We ran HSE06 on Si on C's site near the interface of nitrided SiO2 on the polar faces of 4H-SiC (3.1 Å into the 4H-SiC from interface 2, the C face, (000-1), of 4H-SiC against nitrided SiO2, at a site bonded to 4 Si) (remark: one site in one model; a metastable level; includes a wider rearrangement of the stack; not converged with the cell's size; this method missed its lab check) and found that its vertical +4 → +3 trap level referenced to the VBM of 4H-SiC is 0.82 eV, its Franck-Condon relaxation energy in charge state +3 after the vertical transition from +4 is 0.53 eV, its vertical +3 → +4 trap level referenced to the VBM of 4H-SiC is -0.22 eV, its Franck-Condon relaxation energy in charge state +4 after the vertical transition from +3 is 0.51 eV and its ΔQ between the relaxed geometries of charge states +4 and +3 is 1.7 amu^½ Å.